First-principles data

Formula	Space group	Case	Functional	Remark	Energy relative to the ferromagnetic start [meV per Fe atom]
FeIn2S4	Fd-3m, no. 227	(001)-layered antiferromagnetic order	PBE	doubtful: it includes the strain energy of another functional's geometry	27.41
NaFeSn2O6	C2/c	no spin	PBEsol	-	188.8
As4Fe4KNa	Cmmm, no. 65	ISPIN = 1	LDA	doubtful: it includes the strain energy of another functional's geometry	-0.55
LiFeNbO4	Imma	no spin	r2SCAN	doubtful: it includes the strain energy of another functional's geometry	815.2
Fe3AlH	Pm-3m	no spin	PBE	doubtful: it includes the strain energy of another functional's geometry	333.3
Fe2GeO4	Fd-3m, no. 227	(001)-layered antiferromagnetic order	PBE+U	doubtful: it includes the strain energy of another functional's geometry	-14.58
FePd2Pt	Fmmm	no spin	LDA	doubtful: it includes the strain energy of another functional's geometry	571.2
Fe2PtPd	P4/mmm	no spin	RPBE	doubtful: it includes the strain energy of another functional's geometry	1058